Simulation summary

LDA on r2SCAN+rVV10 geometries predicts that a freestanding ZrO2 membrane with (001) faces and 6 cation layers, derived from the monoclinic P21/c polymorph (p(2×1), clean surfaces, 1 Sr on Zr sites plus 1 O vacancy per 54 Å², dopants one cation layer below the surface) (remark: the same calculation in r2SCAN+rVV10 missed its lab check; the doped film is only metastable with the dopants in the middle) has an E_seg (vs. film center, < 0 favorable) of -0.487 eV per Sr.
TASK on r2SCAN geometries gives bromine-doped P6₃mc ZnO with 1.39% substitution on the oxygen sublattice (5.9×10²⁰ dopant atoms/cm³) (periodic neutral impurities, r2SCAN lattice of the undoped host, spin-orbit coupling neglected) (remark: not checked against measurements) a doped-to-undoped band velocity ratio at the Fermi surface, corrected for supercell band folding of 1, a Bloch spectral weight of the unfolded band at the Fermi level EF of 98 %, a Br character of the band at the Fermi surface of 0.6 % and a projected weight of the undoped band on the atom to be replaced, at the Fermi surface of 0.7 %.
optB86b-vdW on r2SCAN geometries predicts that dissolved Re in NbC (space group Fm-3m) (rich limits set by the pure elements or spontaneous vacancies, ignoring other compounds) (remark: the same calculation in r2SCAN missed its lab check; this route is in doubt) has a Q (V_Nb mechanism, equilibrium, Nb-rich, from the most stable site) of 7.80 eV and a Q (V_Nb mechanism, equilibrium, C-rich, from the most stable site) of 7.68 eV.
DFT-LDA predicts that t-phase HfO2 (P42/nmc) with 6.25% Gd (cation-site basis) and 1.56% compensating O vacancies (O-site basis) (epitaxially strained to the (001) plane of the polar phase at +1% biaxial strain, in its own lowest-energy orientation, single Hf30Gd2O63 SQS) (remark: the same calculation in r2SCAN+rVV10 missed its lab check; the tetragonal cell is distorted, and is tetragonal only on average) has a relative energy (polar Pca2_1 film = 0) of 21.3 meV per formula unit.
LAK on r2SCAN geometries predicts that the nearest metal to an H on metal at an O vacancy holding two H (charge 0) in amorphous 1:1:2 indium-gallium-zinc oxide (remark: such values missed their lab check, which had only other elements; a learned potential made the glass; some sites include a lasting rearrangement of the glass) has a ¹¹⁵In C_Q magnitude (mean of 7 In sites) of 333 MHz, a magnitude of the ¹¹⁵In NQCC C_Q, lowest of 7 In-occupied sites of 188 MHz, an upper end of the range of ¹¹⁵In C_Q magnitudes at 7 indium sites of 503 MHz and a 1σ spread in the magnitude of C_Q(¹¹⁵In) across 7 In sites of 110 MHz.
r²SCAN gives an O atom (bonded to 1 In and 3 Zn; 3.62 Å from the defect) at an O vacancy holding two H (charge 0; as two H on metals; the missing O was bonded to 3 In and 1 Zn; nearest metals In at 2.0 Å, Zn at 2.3 Å, In at 2.5 Å, In at 2.5 Å and Zn at 2.6 Å) in amorphous 2:1:3 indium-gallium-zinc oxide (remark: such values missed their lab check; a learned potential made the glass) a ¹⁷O quadrupole coupling constant (C_Q) of 2.81 MHz and an EFG asymmetry parameter η of 0.83.
r2SCAN with a full core hole predicts that an O atom (neighbours Zn at 1.95 Å (which has 4 O), Ga at 2.02 Å (4 O), Zn at 2.05 Å (4 O), Zn at 2.12 Å (4 O); 3.97 Å from the defect) at an O vacancy (charge +2; the missing O was bonded to 3 Ga; nearest metals Ga at 2.5 Å, Ga at 3.3 Å, Zn at 3.3 Å, Zn at 3.4 Å and Ga at 3.5 Å) in amorphous Ga-Zn oxide (Ga:Zn = 2:1) (1 eV broadening, energy scale calibrated to ZnO's measured peak) (remark: not checked against measurements; a learned potential made the glass; includes a lasting rearrangement of the glass) has a σ_peak (O K-edge absorption, 1st of 2 peaks) of 1.56 Mb and an oxygen K-edge photoabsorption cross section at peak 2 of 2 of 0.55 Mb.
r²SCAN gives a pair made of a cadmium substitutional on gallium and a silicon substitutional on gallium in gallium nitride (GaN) (q = 0) a mean QTAIM charge q(Ga) of 4 atoms 4.2 Å from the centre of the defect of 1.61 e and a net Bader charge of one gallium atom located 4.8 Å from the centre of the defect of 1.61 e.
harmonic transition-state theory on optB88-vdW//rev-vdW-DF2 gives CH2N* → CH2* + N* on Al/Cu-terminated η2-CuAl(001) (axes b < c < a) (remark: the same calculation in rev-vdW-DF2 missed its lab check on barriers; a structure isn't fully relaxed) a log10 of the forward rate constant in s⁻¹ at 200 °C of -5.4, a log10 of the forward rate constant in s⁻¹ at 300 °C of -2.1 and a log10 of the forward rate constant in s⁻¹ at 400 °C of 0.2.
r²SCAN gives cleavage through a sheet of Se on N sites in the (10-10) plane of AlN (space group P63mc) (wurtzite structure, 1.62 Se per nm² or 1 per 4 primitive cells of the plane, neutral cell, cut between atomic planes 1.79 Å apart, with Al and N outermost on both sides) (remark: not checked against measurements) a change in unrelaxed cleavage energy per Se atom with respect to the pristine crystal of -4.01 eV, a maximum traction under rigid separation of 39.7 GPa and a relative change in peak traction with respect to the pure crystal of -11.0 %.
ωB97M-V//ωB97X-D3(BJ) predicts that the gas-phase dissociation Mg(OH)(dmap)⁺ (rearranged) → Mg(dmap) + OH⁺ (dmap: 1-dimethylamino-2-propoxo) (remark: not checked against measurements) has a dissociation energy D_0 of 9.93 eV.
RPBE on rescaled r2SCAN geometries predicts that a suspended (100)-oriented film, 1.7 nm in thickness, of AuAl2 intermetallic (space group #225) (11 atomic layers thick, Al-terminated top and bottom, current in the [011] direction at 300 K) (remark: not checked against measurements) has a ballistic conductance divided by width (Gb/W) of 16.2 G₀/nm, a specific ballistic conductance Gb/A of 0.728 ×10¹⁵ S/m², a ratio of ballistic conductance per cross-sectional area to that of the bulk of 1.04 and an electrical conductivity normalized to the bulk value for the same constant relaxation time of 0.836.
PBEsol on r2SCAN geometries gives interstitial Pt in amorphous Mo2C (largest interstitial voids as initial sites, relaxed, arithmetic mean over sites) (remark: the same calculation in r2SCAN missed its lab check; a learned potential made the glass; other atoms move most in some hops; single hops understate the barrier to diffusion) a min Em (single hop) of 2.08 eV and a solution energy at the saddle point of the lowest-barrier hop, relative to bulk Pt of 2.72 eV.
GGA-PBEsol predicts that random substitution of copper by sulfur in Cu (space group #225) (N_defects/N_sites = 5.8/100) has an rms displacement u_rms of atoms from their lattice sites of 0.07 Å and an ε₁,max over all cells, relative to the perfect crystal at equal volume, ±2 points of 0.4 %.
r2SCAN+rVV10 gives the reaction Si-N + HBr → Si-Br + H-N of one molecule with one Si-N bond in Hf2Si2O5N2 (amorphous) (at one 1.72 Å bond picked as typical, with the attacked Si bonded to 2 O and 2 N, and the leaving N to 3 Si at angles of 109° and 128° to the bond, before the molecule comes) (remark: a learned potential made the glass) an attacked-Si Bader charge of 3.15 e and a Bader effective charge of the departing N atom of -2.31 e.
transition-state theory with Eckart tunneling on PW6B95-D3(BJ)//ωB97X-D3(BJ) gives the gas-phase oxidative addition Pt(acac)2 + CH3CH2I → Pt(C2H5)(acac)2I (acac: acetylacetonate) (remark: the same calculation in ωB97M-V missed its lab check on rates; may be far slower at low pressure; backside and radical paths weren't searched) a common logarithm of the high-pressure limiting rate coefficient in cm³ molecule⁻¹ s⁻¹ at 100 °C of -38.0, a common logarithm of the high-pressure limiting rate coefficient in cm³ molecule⁻¹ s⁻¹ at 200 °C of -33.0, a common logarithm of the high-pressure limiting rate coefficient in cm³ molecule⁻¹ s⁻¹ at 300 °C of -29.7 and a common logarithm of the high-pressure limiting rate coefficient in cm³ molecule⁻¹ s⁻¹ at 400 °C of -27.4.